DFT results

Crystal & Space group & Functional & Result \\
\hline
hexagonal Sr$_3$Si$_2$C$_{12}$ & P$\bar{6}$m2 & r2SCAN & magnetic moment per atom 0.0 μB per atom \\
tetragonal Mg$_{11}$Hg$_4$SnTe$_{16}$ & I$\bar{4}$2m & HSEsol & calculated electronic band gap 0.8 eV \\